Simulation summary

CsF₆KTe (space group P312, #149) | DFT-PBEsol (remark: doubtful: two programs disagree under PBEsol) | hole effective mass (harmonic mean over directions): 4.208 m0
CoNi₇Pd₃Pt (space group Pmm2, #25) | DFT (r2SCAN) | density of states within about 0.4 eV of the Fermi energy: 1.121 states/eV per atom | spin polarization ratio near the Fermi energy: -73.10 % | largest local spin magnetic moment μ_spin: 2.157 μB
AlHgInSe₂Te₂ (space group C2, #5) | hybrid DFT (HSE06) | ρ: 5.761 g/cm^3 | average nearest-neighbor distance: 2.551 angstrom | lattice parameter a: 8.444 angstrom | cell length b: 11.83 angstrom | c-axis length: 6.033 angstrom | interaxial angle β in the conventional cell: 133.7 deg
Al₄RhScSn (space group P4/mmm, #123) | hybrid DFT (HSE06) | ΔE_f: -0.7 eV atom⁻¹
CrV3C2N2 (space group P-6m2) | PBEsol+DMFT | maximum long-time d-shell magnetic moment in the paramagnetic phase: 0.341 μB | largest instantaneous d-shell moment m_inst: 1.929 μB | mass enhancement factor: 1.390
As₂CuO₄ (space group P4₂/mbc, #135), biaxially strained by +1.5% in the (110) plane | rev-vdW-DF2 (remark: doubtful) | electron effective mass: 3.37 m0
MnNi₃Sc₂ (space group Cmmm, #65), -0.8% strain applied along the [001] axis | DFT (LDA) | net spin moment: 0.6 μB/atom
BaCaLaSrTe₄ (space group P2/m, #10) | DFT (r2SCAN) | cell volume per atom: 37 Å³ per atom
Al₅GaMn₂ (space group Pbam, #55) | hybrid DFT (HSE06) (remark: not the ground state) | ΔE_f: -0.1 eV atom⁻¹
O₃RuSr (space group Pnma, #62), sheared by +1.5% between the [100] and [010] axes | DFT (r2SCAN) | density of states within about 0.4 eV of the Fermi energy: 0.835 states/eV per atom | elastic strain energy: 0.548 meV/atom | τ: 0.936 GPa
CaCdHP (space group R3̄m, #166), using the CaZnPH cell parameters | AM05 (remark: doubtful: the gap is so narrow that the bands may be inverted) | hole effective mass (harmonic mean over directions): 0.230 m0
TiCu5 (space group F-43m) | BEEF-vdW | cell volume per atom: 13 Å³ per atom
S₆Sn₂Zr (space group R3̄, #148) | PET-OMAD-S (machine-learned potential) (remark: doubtful: it includes the strain energy of another functional's geometry) | ΔE_f: -0.8 eV atom⁻¹
NiAs-type BaO (space group P63/mmc), at 12 GPa | TASK | electron effective mass: 0.46 m0; vs measured: BaO (phase not stated) at ambient pressure: electron mass = 0.59 m_e (600 K, Hall mobility)
As₇In₈N (space group R3, #146) | SCAN (remark: doubtful: it includes the strain energy of another functional's geometry) | ΔE_f: -0.1 eV atom⁻¹
Ag₃Co₃CuRh (space group P4̄m2, #115) | DFT (r2SCAN) | net spin moment: 0.8 μB/atom
Cu3IrIn8 (space group Pm-3m) | optB88-vdW | bulk elastic modulus: 68 GPa
MoVS2Se2 (space group P-6m2) | MACE-MPA-0 (machine-learned potential) (remark: doubtful: it includes the strain energy of another functional's geometry) | ΔE_f: -0.7 eV atom⁻¹
CoGe₂Ni₂Ti (space group P4mm, #99) | HISS | net spin moment: 0.6 μB/atom
Fe3Pt2PdNi6 (space group Pmm2), at 7.5 GPa | DFT (r2SCAN) | theoretical energy gap: 0.0 eV
5H-BaCrO3 (space group P-3m1) | DFT-PBEsol (remark: not the ground state) | net spin moment: 0.4 μB/atom
CdGeO₄Zn₂ (space group P2/m, #10) | hybrid DFT (HSE06) (remark: doubtful: it includes the strain energy of another functional's geometry) | ΔE_f: -1.0 eV atom⁻¹
NbTe₄ (space group P4/mcc, #124), +0.75% strain applied along the [001] axis | TM | elastic strain energy: 0.373 meV/atom | uniaxial stress (tension positive): 0.616 GPa
Ga₂MnNi (space group P4/mmm, #123) | DFT-PBEsol | ρ: 8.575 g/cm^3 | average nearest-neighbor distance: 2.520 angstrom | lattice parameter a: 2.714 angstrom | c-axis length: 6.655 angstrom | average distance from the Ni site to its 12 nearest neighbors: 2.572 angstrom